We ran r²SCAN on iridium (Fm$\bar{3}$m, no. 225) (compressed along the [100] axis, cell otherwise free to relax) (remark: past the first instability in r2SCAN) and found that its relative volume change at 10% compressive strain is -3.0 %, its relative volume change at 12% compressive strain is -3.1 %, its relative volume change at 14% compressive strain is -2.7 %, its relative volume change at 15% compressive strain is -2.4 % and its relative volume change at 16% compressive strain is -1.9 %.

When copper (Fm$\bar{3}$m, no. 225) (under [111] uniaxial tensile stress) is calculated with r²SCAN (remark: past the first instability in r2SCAN), the volume strain ε$_{V}$ in tension at ε = 22.5% is 15.2 %, the volume strain ε$_{V}$ in tension at ε = 25% is 17.1 % and the volume strain ε$_{V}$ in tension at ε = 27.5% is 19.1 %.

When silicon carbide (P6$_{3}$mc, no. 186) (4H phase, sheared along [$\bar{1}$2$\bar{1}$0] on (10$\bar{1}$0), remaining stresses zero) is calculated with r²SCAN, the relative volume change at 1.4% shear strain is 0.0 %, the relative volume change at 3.5% shear strain is 0.0 %, the relative volume change at 7% shear strain is 0.0 %, the relative volume change at 10.5% shear strain is 0.0 %, the relative volume change at 14% shear strain is 0.0 % and the relative volume change at 17.5% shear strain is -0.1 %.

When tungsten disilicide (I4/mmm, no. 139) (C11b, uniaxial strain ⊥ (001), transverse lattice vectors fixed) is calculated with r²SCAN (remark: past the first instability in r2SCAN), the volume strain ε$_{V}$ in tension at ε = 12% is 12.0 %, the volume strain ε$_{V}$ in tension at ε = 15% is 15.0 %, the volume strain ε$_{V}$ in tension at ε = 18% is 18.0 % and the volume strain ε$_{V}$ in tension at ε = 21% is 21.0 %.

We ran r²SCAN on RuAl (Pm-3m) (in tension along [100], other stresses relaxed) and found that its volume strain ε$_{V}$ in tension at ε = 1% is 0.4 %, its volume strain ε$_{V}$ in tension at ε = 2.5% is 0.9 %, its volume strain ε$_{V}$ in tension at ε = 5% is 1.9 %, its volume strain ε$_{V}$ in tension at ε = 7.5% is 2.9 %, its volume strain ε$_{V}$ in tension at ε = 10% is 4.0 % and its volume strain ε$_{V}$ in tension at ε = 12.5% is 5.0 %.

When MoSi2 (I4/mmm) (C11b structure, in tension along [100], other stresses relaxed) is calculated with r²SCAN, the volume strain ε$_{V}$ in tension at ε = 1% is 0.6 %, the volume strain ε$_{V}$ in tension at ε = 2.5% is 1.6 %, the volume strain ε$_{V}$ in tension at ε = 5% is 3.2 %, the volume strain ε$_{V}$ in tension at ε = 7.5% is 4.9 %, the volume strain ε$_{V}$ in tension at ε = 10% is 6.5 % and the volume strain ε$_{V}$ in tension at ε = 12.5% is 8.1 %.

When LN (R3c, no. 161) (LiNbO$_{3}$-type, (0001)[2$\bar{1}$$\bar{1}$0] shear, other stress components relaxed) is calculated with r²SCAN, the relative volume change at 1.4% shear strain is 0.0 %, the relative volume change at 3.5% shear strain is 0.2 %, the relative volume change at 7% shear strain is 0.7 %, the relative volume change at 10.5% shear strain is 1.5 %, the relative volume change at 12.2% shear strain is 2.2 % and the relative volume change at 14% shear strain is 3.0 %.

We ran r²SCAN on STO (Pm$\bar{3}$m, no. 221) (cubic perovskite structure, in tension along [100], other stresses relaxed) (remark: in r2SCAN the structure is unstable, or nearly so, even before it's strained) and found that its volume strain ε$_{V}$ in tension at ε = 1% is 0.5 %, its volume strain ε$_{V}$ in tension at ε = 2.5% is 1.4 %, its volume strain ε$_{V}$ in tension at ε = 5% is 2.8 %, its volume strain ε$_{V}$ in tension at ε = 7.5% is 4.3 %, its volume strain ε$_{V}$ in tension at ε = 10% is 5.8 % and its volume strain ε$_{V}$ in tension at ε = 12.5% is 7.4 %.

When an ordered alloy formed by replacing 1 out of every 8 N atoms with C in aluminum nitride (P6$_{3}$mc, no. 186) (wurtzite structure, neutral Al8N7C cell of symmetry Cm, in tension along [0001], other stresses relaxed) is calculated with r²SCAN (remark: the cell distorts with no load, and only one orientation of that was followed), the volume strain ε$_{V}$ in tension at ε = 1% is 0.5 %, the volume strain ε$_{V}$ in tension at ε = 2.5% is 1.3 % and the volume strain ε$_{V}$ in tension at ε = 3.1% is 1.6 %.

We ran r²SCAN on tantalum mononitride (Fm$\bar{3}$m, no. 225) ((110)[1$\bar{1}$0] shear loading, all other σ$_{ij}$ = 0) (remark: in r2SCAN the structure is unstable, or nearly so, even before it's strained) and found that its relative volume change at 1.4% shear strain is 0.0 %, its relative volume change at 3.5% shear strain is 0.2 %, its relative volume change at 7% shear strain is 0.9 %, its relative volume change at 10.5% shear strain is 1.9 %, its relative volume change at 12.2% shear strain is 2.6 % and its relative volume change at 13% shear strain is 2.9 %.

When aluminum (Fm$\bar{3}$m, no. 225) (uniaxial tension along [100] superimposed on a constant hydrostatic pressure of 4 GPa, other stress components relaxed, stress and strain relative to the hydrostatic state) is calculated with r²SCAN (remark: past the first instability in r2SCAN), the volume strain ε$_{V}$ in tension at ε = 35% is 22.4 %, the volume strain ε$_{V}$ in tension at ε = 37.5% is 24.3 % and the volume strain ε$_{V}$ in tension at ε = 40% is 26.2 %.

We ran r²SCAN on Si (Fd-3m) (in shear on (111) along [11-2], other stresses relaxed) and found that its relative volume change at 42% shear strain is -6.8 % and its relative volume change at 45.5% shear strain is -7.9 %.

When carbon (Fd$\bar{3}$m, no. 227) ((111)[11$\bar{2}$] shear test under a steady hydrostatic tensile preload of 2 GPa, otherwise free to deform, stress and strain zeroed after preloading) is calculated with r²SCAN, the relative volume change at 21% shear strain is 1.0 %, the relative volume change at 24.5% shear strain is 1.4 %, the relative volume change at 28% shear strain is 1.7 %, the relative volume change at 30.2% shear strain is 2.0 %, the relative volume change at 31.5% shear strain is 2.2 % and the relative volume change at 32.4% shear strain is 2.5 %.

We ran r²SCAN on an ordered alloy with Sc on 1 of 2 Ga sites in GaN (P63mc) (wurtzite structure, neutral GaScN2 cell of symmetry P3m1, Sc fills whole (0001) planes, in shear on (10-10) along [-12-10], other stresses relaxed) and found that its relative volume change at 1.4% shear strain is 0.0 %, its relative volume change at 3.5% shear strain is 0.0 %, its relative volume change at 7% shear strain is -0.2 %, its relative volume change at 10.5% shear strain is -0.4 %, its relative volume change at 14% shear strain is -0.8 % and its relative volume change at 17.5% shear strain is -1.5 %.

When rhodium metal (Fm$\bar{3}$m, no. 225) ((001)[100] shear loading, all other σ$_{ij}$ = 0) is calculated with r²SCAN, the relative volume change at 15.8% shear strain is 2.1 % and the relative volume change at 17.5% shear strain is 2.5 %.

We ran r²SCAN on germanium (Fd$\bar{3}$m, no. 227) (under [211] uniaxial tensile stress) and found that its volume strain ε$_{V}$ in tension at ε = 15% is 10.2 %, its volume strain ε$_{V}$ in tension at ε = 17.5% is 11.8 %, its volume strain ε$_{V}$ in tension at ε = 20% is 13.3 % and its volume strain ε$_{V}$ in tension at ε = 22.5% is 14.6 %.

When nickel monosilicide (Pnma, no. 62) (MnP-type, b < a < c, uniaxial tension along [011], all other stress components relaxed) is calculated with r²SCAN (remark: the structure may change to another form before the highest stress), the volume strain ε$_{V}$ in tension at ε = 8.8% is 3.6 %, the volume strain ε$_{V}$ in tension at ε = 9.4% is 3.8 %, the volume strain ε$_{V}$ in tension at ε = 10% is 4.0 %, the volume strain ε$_{V}$ in tension at ε = 11.2% is 4.3 %, the volume strain ε$_{V}$ in tension at ε = 11.9% is 4.4 % and the volume strain ε$_{V}$ in tension at ε = 12.5% is 4.6 %.

We ran r²SCAN on an ordered alloy with C on 1 of 8 Ga sites in GaAs (F-43m) (neutral Ga7CAs8 cell of symmetry F-43m, in shear on (111) along [11-2], other stresses relaxed) and found that its relative volume change at 21% shear strain is -1.3 %, its relative volume change at 24.5% shear strain is -1.9 %, its relative volume change at 28% shear strain is -2.6 %, its relative volume change at 31.5% shear strain is -3.4 % and its relative volume change at 35% shear strain is -4.4 %.

When silicon dioxide (P3$_{1}$21, no. 152) (α-quartz type, under purely uniaxial tensile stress along [10$\bar{1}$0]) is calculated with r²SCAN, the volume strain ε$_{V}$ in tension at ε = 1% is 0.7 %, the volume strain ε$_{V}$ in tension at ε = 2.5% is 1.7 %, the volume strain ε$_{V}$ in tension at ε = 5% is 3.2 %, the volume strain ε$_{V}$ in tension at ε = 7.5% is 4.2 %, the volume strain ε$_{V}$ in tension at ε = 8.8% is 4.4 % and the volume strain ε$_{V}$ in tension at ε = 10% is 4.4 %.

When magnesia (Fm$\bar{3}$m, no. 225) ((110)[001] shear loading, all other σ$_{ij}$ = 0) is calculated with r²SCAN (remark: past the first instability in r2SCAN), the relative volume change at 31.5% shear strain is 1.8 %, the relative volume change at 33.8% shear strain is 2.4 %, the relative volume change at 35% shear strain is 2.8 %, the relative volume change at 36.8% shear strain is 3.5 % and the relative volume change at 38.5% shear strain is 4.1 %.

When hafnia (P2$_{1}$/c, no. 14) (baddeleyite-type, a < b < c setting, β = 100°, relaxed (pure) shear on the (011)[100] slip system) is calculated with r²SCAN, the relative volume change at 1.4% shear strain is -0.1 %, the relative volume change at 3.5% shear strain is -0.4 %, the relative volume change at 7% shear strain is -0.7 %, the relative volume change at 8.8% shear strain is -0.8 %, the relative volume change at 10.5% shear strain is -0.8 % and the relative volume change at 11.4% shear strain is -0.6 %.

We ran r²SCAN on platinum dialuminide (Fm$\bar{3}$m, no. 225) (cubic fluorite phase, [100] tensile loading, zero lateral and shear stresses) (remark: past the first instability in r2SCAN) and found that its volume strain ε$_{V}$ in tension at ε = 55% is 18.9 %, its volume strain ε$_{V}$ in tension at ε = 57.5% is 20.3 %, its volume strain ε$_{V}$ in tension at ε = 60% is 21.5 % and its volume strain ε$_{V}$ in tension at ε = 62.5% is 22.6 %.

When molybdenum (Im$\bar{3}$m, no. 229) ((001)[100] shear loading, all other σ$_{ij}$ = 0) is calculated with r²SCAN, the relative volume change at 21% shear strain is 2.0 %, the relative volume change at 24.5% shear strain is 2.7 %, the relative volume change at 26.2% shear strain is 3.1 % and the relative volume change at 28% shear strain is 3.4 %.

When TiN (Fm-3m) (in compression along [100], other stresses relaxed) is calculated with r²SCAN (remark: past the first instability in r2SCAN), the relative volume change at 26% compressive strain is -12.0 %, the relative volume change at 28% compressive strain is -10.9 % and the relative volume change at 30% compressive strain is -8.2 %.

We ran r²SCAN on aluminum oxide (R$\bar{3}$c, no. 167) (corundum-type, isotropic in-plane tensile strain in (10$\bar{1}$0), zero stress normal to the plane) and found that its change in volume when biaxially strained by 0.8% is 1.1 %, its change in volume when biaxially strained by 2% is 2.9 %, its change in volume when biaxially strained by 4% is 6.0 %, its change in volume when biaxially strained by 6% is 9.1 % and its change in volume when biaxially strained by 8% is 12.4 %.

We ran PBEsol on iron (Im$\bar{3}$m, no. 229) ((001)[100] shear loading, all other σ$_{ij}$ = 0) and found that its relative volume change at 1.4% shear strain is 0.0 %, its relative volume change at 3.5% shear strain is 0.2 %, its relative volume change at 7% shear strain is 0.6 %, its relative volume change at 10.5% shear strain is 1.2 %, its relative volume change at 14% shear strain is 2.0 % and its relative volume change at 17.5% shear strain is 2.9 %.

When nickel monoaluminide (Pm$\bar{3}$m, no. 221) (compressed along the [100] axis, cell otherwise free to relax) is calculated with r²SCAN (remark: past the first instability in r2SCAN), the relative volume change at 24% compressive strain is -9.8 %, the relative volume change at 26% compressive strain is -10.7 %, the relative volume change at 28% compressive strain is -11.3 % and the relative volume change at 30% compressive strain is -11.0 %.

When niobium mononitride (Fm$\bar{3}$m, no. 225) (under [110] uniaxial tensile stress) is calculated with r²SCAN (remark: in r2SCAN the structure is unstable, or nearly so, even before it's strained), the volume strain ε$_{V}$ in tension at ε = 7.2% is 1.5 % and the volume strain ε$_{V}$ in tension at ε = 7.5% is 1.4 %.

We ran r²SCAN on Au (Fm-3m) (in tension along [110], other stresses relaxed) and found that its volume strain ε$_{V}$ in tension at ε = 7.5% is 0.6 %.

We ran r²SCAN on Ga2O3 (C2/m) (β-gallia-type structure, axes b < c < a, β = 104°, in tension along [010], other stresses relaxed) (remark: past the first instability in r2SCAN) and found that its volume strain ε$_{V}$ in tension at ε = 10% is 4.3 %, its volume strain ε$_{V}$ in tension at ε = 12.5% is 5.3 %, its volume strain ε$_{V}$ in tension at ε = 15% is 6.3 %, its volume strain ε$_{V}$ in tension at ε = 17.5% is 7.2 %, its volume strain ε$_{V}$ in tension at ε = 18.8% is 7.6 % and its volume strain ε$_{V}$ in tension at ε = 20% is 7.8 %.

We ran r²SCAN on cobalt disilicide (Fm$\bar{3}$m, no. 225) (fluorite structure, [111] tension at a constant hydrostatic pressure of 4 GPa, other stress components relaxed, stress and strain relative to the hydrostatic state) (remark: the structure may change to another form before the highest stress; past the first instability in r2SCAN) and found that its volume strain ε$_{V}$ in tension at ε = 25% is 11.2 %, its volume strain ε$_{V}$ in tension at ε = 27.5% is 12.4 %, its volume strain ε$_{V}$ in tension at ε = 30% is 13.6 %, its volume strain ε$_{V}$ in tension at ε = 32.5% is 14.6 %, its volume strain ε$_{V}$ in tension at ε = 35% is 15.2 % and its volume strain ε$_{V}$ in tension at ε = 37.5% is 15.1 %.

When tantalum metal (Im$\bar{3}$m, no. 229) (under [100] uniaxial tensile stress) is calculated with r²SCAN, the volume strain ε$_{V}$ in tension at ε = 1% is 0.2 %, the volume strain ε$_{V}$ in tension at ε = 2.5% is 0.6 %, the volume strain ε$_{V}$ in tension at ε = 5% is 1.3 %, the volume strain ε$_{V}$ in tension at ε = 7.5% is 2.0 %, the volume strain ε$_{V}$ in tension at ε = 10% is 2.7 % and the volume strain ε$_{V}$ in tension at ε = 12.5% is 3.3 %.